Computed values

At the DFT-r2SCAN level, tetragonal CdSm₂Ge₂ in P4/mbm shows a CIE L* of 76, a CIE 1976 a* coordinate of 0.00, a colour coordinate b* of 0.00 and a C*ab of 0.00. At the DFT-r2SCAN level, YSc5Pt6 in Cmmm shows a CIE L* of 78, a CIE 1976 a* coordinate of -6, a colour coordinate b* of 35 and a C*ab of 36.